DFT results

According to harmonic transition-state theory on optB88-vdW//rev-vdW-DF2, the step with initial state cyclo[C(CH)CCCCH(O)]* and final state CHC(C)CH(O)CC* on Ir (100) (remark: the same calculation in rev-vdW-DF2 missed its lab check on barriers) has a log10 k_fwd (s⁻¹) at 200 °C of 5.7, a log10 k_fwd (s⁻¹) at 300 °C of 7.1, a log10 k_fwd (s⁻¹) at 400 °C of 8.0 and a log10 k_b(300 °C) in s⁻¹, backward reaction of 4.5. According to harmonic transition-state theory on r2SCAN+rVV10//rev-vdW-DF2, the reaction HI* → H* + I* on Ru(0001) precovered with 1.3 hfac per nm² (1.59 nm² cell, hfac: hexafluoroacetylacetonate) (remark: the same calculation in rev-vdW-DF2 missed its lab check on clean surfaces' barriers; the saddle is mainly another motion than the bond's breaking) has a log10 k_fwd (s⁻¹) at 200 °C of 12.3, a log10 k_fwd (s⁻¹) at 300 °C of 12.4, a log10 k_fwd (s⁻¹) at 400 °C of 12.5 and a log10 of the reverse rate constant in s⁻¹ at 300 °C, per site at unit coverages of -8.0.